PBE predicts that TiTaGeSi₃ in C2, No. 5 (under 4.5 GPa pressure) has a density of states within about 0.2 eV of the Fermi level of 0.260 states/eV per atom.
PBE predicts that FeCoB2 in Amm2 has a density of states within about 0.2 eV of the Fermi level of 0.630 states/eV per atom, a mean Fermi velocity of 2.048 10⁵ m/s, a spin polarisation near the Fermi level of -31.03 % and a largest spin moment on one atom of 0.989 μB.
PBE predicts that ordered Nb₀.₄Ta₀.₆C in C2/m, No. 12 has a density of states within about 0.2 eV of the Fermi level of 0.351 states/eV per atom.
LDA predicts that Fe₂Co₃Pt in Cmmm, No. 65 has a density of states within about 0.2 eV of the Fermi level of 0.969 states/eV per atom, a spin polarisation near the Fermi level of -54.36 % and a largest spin moment on one atom of 2.659 μB.
r2SCAN predicts that ScTaV₂Re₂ in Imm2, No. 44 has a density of states within about 0.2 eV of the Fermi level of 0.404 states/eV per atom.
PBEsol gives Ta₃Mo in P4/mmm, No. 123 a density of states within about 0.2 eV of the Fermi level of 1.093 states/eV per atom.
PBE predicts that Fe₄Co₂PtNi in C2/m, No. 12 (biaxially strained by +1% in the (001) plane) has a density of states within about 0.2 eV of the Fermi level of 0.915 states/eV per atom, a spin polarisation near the Fermi level of -64.63 %, a largest spin moment on one atom of 2.673 μB, an energy relative to the unstrained cell of 2.872 meV/atom and a mean in-plane stress, positive in tension of 3.753 GPa.
PBEsol predicts that Fe₂Ni₂O in Cmmm, No. 65 (ε_[001] = +1.5%, uniaxial) has a density of states within about 0.2 eV of the Fermi level of 0.728 states/eV per atom, a spin polarisation near the Fermi level of -56.79 %, a largest spin moment on one atom of 2.917 μB, an energy relative to the unstrained cell of 1.235 meV/atom and a uniaxial stress, positive in tension of 2.539 GPa.
r2SCAN predicts that MgB₂Ge₂ in Pnnm, No. 58 (remark: doubtful) has a density of states within about 0.2 eV of the Fermi level of 0.090 states/eV per atom.
WC predicts that CsCl-type RuAl has a density of states within about 0.2 eV of the Fermi level of 0.778 states/eV per atom and a mean Fermi velocity of 5.657 10⁵ m/s.
PBEsol predicts that B2 ScCu in Pm3̄m, No. 221 has a density of states within about 0.2 eV of the Fermi level of 0.663 states/eV per atom, a mean Fermi velocity of 4.941 10⁵ m/s and a melting point of 1414 K. In experiments on it, the melting point is 1125 °C (B2, congruent).
PBEsol predicts that AuMg4As3 in P-6m2 has a density of states within about 0.2 eV of the Fermi level of 0.301 states/eV per atom.
r2SCAN gives ordered Zr₀.₅Ti₀.₅Si₂ in Amm2, No. 38 (biaxially strained by +2.4% in the (001) plane) a density of states within about 0.2 eV of the Fermi level of 0.237 states/eV per atom.
PBE gives ReMoTe4 in P-6m2 a density of states within about 0.2 eV of the Fermi level of 0.646 states/eV per atom.
PBEsol predicts that Re3Co5 in Pmm2 (+1.2% biaxial strain in the (010) plane) has a density of states within about 0.2 eV of the Fermi level of 1.023 states/eV per atom, a spin polarisation near the Fermi level of -20.80 %, a largest spin moment on one atom of 1.336 μB, an energy relative to the unstrained cell of 5.965 meV/atom and a mean in-plane stress, positive in tension of 6.542 GPa.
LDA predicts that TaCrAlC in P3̄m1, No. 164 (under 15 GPa pressure) has a density of states within about 0.2 eV of the Fermi level of 0.396 states/eV per atom.